Calculated properties

Ti5Ir3 (space group P4/mmm) was studied in DFT (r2SCAN), where its G equals 75.6 GPa, its elastic modulus equals 202 GPa, its Poisson's ratio ν equals 0.33, its crystallographic density Dx equals 11.2 g cm⁻³, its hydrostatic bulk modulus equals 200 GPa and its AU equals 1.4.